When S replacing N neighboring a N self-interstitial in gallium nitride (GaN) (q = 0, point group Cs) is calculated with r²SCAN, the N–S bond length at the defect is 1.647 Å and the net integrated spin magnetization is 0 μB.